Formula	Symmetry	Theory	net spin moment [μB/atom]
KLaTe2	No. 166	r2SCAN	0.0